First-principles data

O(2×2)/Ru(0001) surface with hcp-site O at 1/4 ML coverage, surface Ru atom (bonded to O and 9 Ru, and to 2 C and Co of the adsorbate; 1.0 Å below the adsorbate-free surface's top heavy atom; one of 3 alike) beside intact adsorbed Co(CO)3(NO), adsorption density 0.99 nm⁻² by RPBE ΔSCF on r2SCAN+rVV10 geometries (remark: its lab check passed, but had no case like this) => core-level Ru 3d5/2 binding energy (from the Fermi level, calibrated to one measured line) 280.22 eV, core-level Ru 3d5/2 binding-energy shift (relative to the substrate's own line) 0.22 eV